Calculated properties

DFT (r2SCAN) predicts that ScCoAl5 (P4/mmm) has an ab-plane electron-phonon resistivity at room temperature of 8.713 μΩ cm, a phonon contribution to the c-axis resistivity at room temperature of 20.79 μΩ cm, an electron-phonon coupling strength λ of 0.194 and an electron mean free path at room temperature of 16.11 nm. DFT (r2SCAN) gives Pt2Au (#139) (using the Pt2Pd cell parameters) an ab-plane electron-phonon resistivity at room temperature of 8.178 μΩ cm, a phonon contribution to the c-axis resistivity at room temperature of 9.039 μΩ cm, an electron-phonon coupling strength λ of 0.340 and an electron mean free path at room temperature of 9.962 nm. DFT (r2SCAN) predicts that ordered W0.25Mo0.75C (#187) has an ab-plane electron-phonon resistivity at room temperature of 8.970 μΩ cm, a phonon contribution to the c-axis resistivity at room temperature of 10.91 μΩ cm, an electron-phonon coupling strength λ of 0.178 and an electron mean free path at room temperature of 22.04 nm. DFT (PBEsol) predicts that BaSrAgGe (#160) (remark: doubtful) has an ab-plane electron-phonon resistivity at room temperature of 115.3 μΩ cm, a phonon contribution to the c-axis resistivity at room temperature of 412.1 μΩ cm, an electron-phonon coupling strength λ of 0.542 and an electron mean free path at room temperature of 2.581 nm. DFT (r2SCAN) gives SrHfIr2Al (#119) an ab-plane electron-phonon resistivity at room temperature of 25.01 μΩ cm, a phonon contribution to the c-axis resistivity at room temperature of 24.38 μΩ cm, an electron-phonon coupling strength λ of 0.296 and an electron mean free path at room temperature of 8.223 nm. DFT (r2SCAN) predicts that AgPtNiZn (#119) has an ab-plane electron-phonon resistivity at room temperature of 6.206 μΩ cm, a phonon contribution to the c-axis resistivity at room temperature of 5.205 μΩ cm, an electron-phonon coupling strength λ of 0.207 and an electron mean free path at room temperature of 16.24 nm. DFT (r2SCAN) gives VW2NbSi8 (#123) an ab-plane electron-phonon resistivity at room temperature of 13.50 μΩ cm, a phonon contribution to the c-axis resistivity at room temperature of 41.35 μΩ cm, an electron-phonon coupling strength λ of 0.194 and an electron mean free path at room temperature of 12.71 nm. DFT (PBEsol) gives SrZnPdGe2 (#119) (using the SrMgPdGe2 cell parameters) an ab-plane electron-phonon resistivity at room temperature of 26.62 μΩ cm, a phonon contribution to the c-axis resistivity at room temperature of 23.61 μΩ cm, an electron-phonon coupling strength λ of 0.455 and an electron mean free path at room temperature of 6.537 nm. DFT (PBEsol) predicts that NiAl2 (#140) has an ab-plane electron-phonon resistivity at room temperature of 7.081 μΩ cm, a phonon contribution to the c-axis resistivity at room temperature of 13.95 μΩ cm, an electron-phonon coupling strength λ of 0.430 and an electron mean free path at room temperature of 11.82 nm. DFT (r2SCAN) predicts that Ta2W2Ti (#107) has an ab-plane electron-phonon resistivity at room temperature of 26.16 μΩ cm, a phonon contribution to the c-axis resistivity at room temperature of 54.67 μΩ cm, an electron-phonon coupling strength λ of 1.108 and an electron mean free path at room temperature of 2.457 nm. DFT (r2SCAN) gives CuPt2Zn (#119) an ab-plane electron-phonon resistivity at room temperature of 14.33 μΩ cm, a phonon contribution to the c-axis resistivity at room temperature of 12.66 μΩ cm, an electron-phonon coupling strength λ of 0.324 and an electron mean free path at room temperature of 8.065 nm. DFT (r2SCAN) gives Y3Sb2S (P-3m1) an ab-plane electron-phonon resistivity at room temperature of 33.91 μΩ cm, a phonon contribution to the c-axis resistivity at room temperature of 61.89 μΩ cm, an electron-phonon coupling strength λ of 0.325 and an electron mean free path at room temperature of 7.497 nm. DFT (r2SCAN) predicts that Pt2RhCu5 (#139) has an ab-plane electron-phonon resistivity at room temperature of 11.72 μΩ cm, a phonon contribution to the c-axis resistivity at room temperature of 9.357 μΩ cm, an electron-phonon coupling strength λ of 0.280 and an electron mean free path at room temperature of 8.914 nm. DFT (r2SCAN) gives YHfRuAg (#99) an ab-plane electron-phonon resistivity at room temperature of 26.48 μΩ cm, a phonon contribution to the c-axis resistivity at room temperature of 22.92 μΩ cm, an electron-phonon coupling strength λ of 0.406 and an electron mean free path at room temperature of 5.548 nm. DFT (r2SCAN) predicts that Zr3NbC2N2 (P-6m2) has an ab-plane electron-phonon resistivity at room temperature of 55.26 μΩ cm, a phonon contribution to the c-axis resistivity at room temperature of 55.80 μΩ cm, an electron-phonon coupling strength λ of 0.888 and an electron mean free path at room temperature of 3.920 nm. DFT (PBEsol) gives Hf2Zr2CN3 (#123) (using the Hf2Nb2CN3 cell parameters) an ab-plane electron-phonon resistivity at room temperature of 9.859 μΩ cm, a phonon contribution to the c-axis resistivity at room temperature of 10.25 μΩ cm, an electron-phonon coupling strength λ of 0.490 and an electron mean free path at room temperature of 9.082 nm. DFT (r2SCAN) gives Hf4AuC2As (P-6m2) an ab-plane electron-phonon resistivity at room temperature of 28.53 μΩ cm, a phonon contribution to the c-axis resistivity at room temperature of 367.8 μΩ cm, an electron-phonon coupling strength λ of 0.479 and an electron mean free path at room temperature of 5.043 nm. DFT (PBEsol) predicts that BaZn2 (#191) has an ab-plane electron-phonon resistivity at room temperature of 31.14 μΩ cm, a phonon contribution to the c-axis resistivity at room temperature of 36.90 μΩ cm, an electron-phonon coupling strength λ of 0.593 and an electron mean free path at room temperature of 4.959 nm. DFT (r2SCAN) gives AgLaZnIn2 (#107) an ab-plane electron-phonon resistivity at room temperature of 19.00 μΩ cm, a phonon contribution to the c-axis resistivity at room temperature of 31.42 μΩ cm, an electron-phonon coupling strength λ of 0.466 and an electron mean free path at room temperature of 7.074 nm. DFT (r2SCAN) gives WVC2 (#174) an ab-plane electron-phonon resistivity at room temperature of 40.90 μΩ cm, a phonon contribution to the c-axis resistivity at room temperature of 98.18 μΩ cm, an electron-phonon coupling strength λ of 0.587 and an electron mean free path at room temperature of 3.698 nm. DFT (r2SCAN) predicts that titanium arsenide (#194) (at p = 7.5 GPa) has an ab-plane electron-phonon resistivity at room temperature of 27.48 μΩ cm, a phonon contribution to the c-axis resistivity at room temperature of 36.01 μΩ cm, an electron-phonon coupling strength λ of 0.171 and an electron mean free path at room temperature of 8.201 nm. DFT (r2SCAN) gives Ta4WRu3 (#139) an ab-plane electron-phonon resistivity at room temperature of 52.23 μΩ cm, a phonon contribution to the c-axis resistivity at room temperature of 100.6 μΩ cm, an electron-phonon coupling strength λ of 0.998 and an electron mean free path at room temperature of 2.796 nm. DFT (PBEsol) gives NbTi2RuN4 (#156) (remark: doubtful) an ab-plane electron-phonon resistivity at room temperature of 109.7 μΩ cm, a phonon contribution to the c-axis resistivity at room temperature of 225.2 μΩ cm, an electron-phonon coupling strength λ of 0.710 and an electron mean free path at room temperature of 1.330 nm. DFT (r2SCAN) gives Zr2SbS (#160) an ab-plane electron-phonon resistivity at room temperature of 38.48 μΩ cm, a phonon contribution to the c-axis resistivity at room temperature of 37.05 μΩ cm, an electron-phonon coupling strength λ of 0.699 and an electron mean free path at room temperature of 3.760 nm.